Simulation summary

a free-standing (011) film of 8 cation layers cut from polar orthorhombic (Pca21) HfO2, polar axis c, with 1 × (O²⁻ added on the positive face and O²⁻ taken off on the negative face) per 37 Å² cell by r2SCAN+rVV10 (remark: not checked against measurements; the bare film is only metastable; it may have no barrier to the lower form; only metastable) → IP − IP_bare (each from the bulk valence band edge and averaged over both faces) 0.17 eV
rhombohedral perovskite LaAlO3, Ce_Al, at the chemical-potential limit giving the lowest formation energy, Δμ(Ce) = -2.09 eV, Δμ(Al) = -1.78 eV (elemental references) by r2SCAN with HSE06 band edges (remark: not converged with the cell's size; not checked against measurements) → defect formation energy of the +1 charge state for EF at the valence band edge 0.37 eV, defect formation energy of the 0 charge state for EF at the valence band edge 4.69 eV, defect formation energy of the -2 charge state for EF at the valence band edge 16.07 eV, formation energy ΔEf with the Fermi level at the center of the bandgap 3.03 eV
adsorbate-free Ge(100) with buckled Ge-Ge dimers in a p(2×2) arrangement, C atom (bonded to H and 2 C) of intact adsorbed pyrrole, coverage 0.78 × 10¹⁴ cm⁻² by r2SCAN on r2SCAN+rVV10 geometries → ground-state Bader charge of C 0.13 e
h-BN, (N_B + Be_B) complex, at the measured lattice, charge 0, spin 1/2, about Cs symmetry, nucleus: B with 3 N at 1.43 to 1.46 Å, 2.48 Å from the atom with the most spin by PBEsol on HSE06 geometries → isotropic hyperfine parameter a for ¹¹B -2.62 MHz, ¹¹B anisotropic hyperfine constant b (A∥ = a + 2b) -1.86 MHz, CQ(¹¹B) 3.05 MHz, Voronoi spin population of the atom 0.040 electrons
amorphous In-Ga oxide (In:Ga = 3:1), O atom (bonded to 2 In and 1 Ga; 2.88 Å from the defect) at interstitial H (charge +1; as a hydroxyl; nearest metals In at 2.5 Å, In at 2.7 Å, In at 2.9 Å, In at 3.0 Å and In at 3.1 Å) by r2SCAN (remark: not checked against measurements; a learned potential made the glass; without the cell's charged background, about 0.2 eV higher per unit of positive charge; with the core hole its sign may differ) → O 1s binding energy shift in the initial-state approximation, relative to the O mean in the pristine film 0.07 eV, change in the atom's initial-state O 1s binding energy on introducing the defect 0.22 eV
Ga adatom on a free-standing 1H-MoTe2 monolayer containing a single top-layer Te vacancy, landing site when arriving from above by r2SCAN+rVV10 → Bader charge of Ga 0.10 e, local magnetic moment on the Ga atom from Hirshfeld partitioning 0.07 μ_B, net spin moment 1 μ_B, shortest Ga-Mo distance 2.48 Å
monoclinic Ga2O3, Na_Ga, gallium site having 6 oxygen neighbours, mean distance 2.00 Å, excess of spin-up over spin-down worth 1 μB at charge +1 and 0 μB at charge 0 by HSE06 (remark: the carrier changes its orbital on the way; the host also self-traps holes; such barriers missed their lab check, and real ones can be far lower) → Marcus barrier for valence-band hole capture by the 0 charge state 0.01 eV
alpha-cristobalite SiO2 (101) surface carrying 4.9 × 10¹⁴ single silanols/cm², loss peak (mostly the O-H stretch of hydrogen-bonded OH bonded to Si) in the infrared difference spectrum (after less before, reacting groups only, field normal to the surface, 20 cm-1 line width) of the step O-HfCl3* + MeOH → O-HfCl2(OMe)* + HCl (earlier: HfCl4 binds at O-H and loses Cl as HCl), 1.6 nm² surface cell by r2SCAN+rVV10 (remark: such values missed their lab check in r2SCAN+rVV10; the product may have lower forms) → harmonic frequency 3634 cm⁻¹